[r2SCAN] initially unterminated α-Al2O3(0001) carrying O-to-2 Cl replacements at 5.1 per nm², recoil ejection of AlCl from the surface, kick along the outward normal to the group fragment of 1 Al and 1 Cl as a whole with ligands that it shared with its neighbours, which has 2 Al-O, 2 Al-Cl and 1 Cl-Al bonds to the surface and whose Al lies 4.32 Å below the highest atom, 1.37 nm² cell at 0 K: mean length of its Al-O bonds to the surface (before the kick) = 1.81 Å, mean length of its Al-Cl bonds to the surface (before the kick) = 2.33 Å, length of its Cl-Al bond to the surface (before the kick) = 2.43 Å, Al-Cl bond length within the group (before the kick) = 2.17 Å, total Bader charge of the group (before the kick) = 1.64 e, Bader charge of the kicked Al (before the kick) = 2.44 e